Simulation summary

| Formula | Case | Functional | Remark | Result |
|---|---|---|---|---|
| hydroxylated (101) face of α-cristobalite SiO$_{2}$ with 4.9 OH nm⁻² present as single silanols | band of the C-C stretch of CH3 bonded to C (mixed with the rock of CH3 bonded to C; the higher in wavenumber of 2 such; 2 modes per cell) at the reacting site after the step O-H* + Hf(OEt)4 → O-Hf(OEt)3* + EtOH, 1.6 nm² surface cell | r2SCAN+rVV10 | such values missed their lab check in r2SCAN+rVV10; the product may have lower forms | harmonic wavenumber of the band's lowest mode 1087 cm-1; harmonic wavenumber of the band's highest mode 1094 cm-1 |
| Si–N bond-breaking reaction of Si(OH)F$_{2}$-NHSiH$_{3}$ (a cluster representing silicon nitride) with HF and H$_{3}$PO$_{4}$ in water | associative route in 1 M pre-associated etchant with 3 extra explicit solvent waters, an alternative to the lowest-lying route located | PBE0-D3(BJ)/SMD//B3LYP-D4 | this method missed its lab check; rough, as a constrained structure stands in for a saddle; ωB97M-V's Si-N barriers are far below those from measured etch rates | Gibbs energy barrier at 25 °C (largest rise from the reactants or any minimum reached first) 42.2 kJ/mol |